Computed values

Compound, Case, Functional, Remark, Result
"dried amorphous SiO2, with strained, exposed Si and 1.4 free OH per nm²", "C atom (bonded to H, N and C; one of 2 alike) of intact adsorbed pyridine, coverage 0.69 per nm²", r²SCAN on r²SCAN+rVV10 geometries, "one small patch, and a learned potential made the glass; the surface is metastable, as it has a lower form", C Bader charge (ground state) 0.41 e
clean Ru(0001) surface, "C atom (in C6H18N3Si; bonded to 3 H and N; C-N 1.45 Å) of reacted SiH(NMe2)3 (split into C6H18N3Si (on Ru) and H (on Ru)), coverage 0.99 per nm²", r²SCAN on r²SCAN+rVV10 geometries, other products may be lower; the hole is probably overscreened in this small cell, "Q_Bader of C (final state, incl. core-hole charge) -0.74 e; change in adsorbate Bader electron population from the ground state to the core-hole state (overestimates electron transfer) 0.54"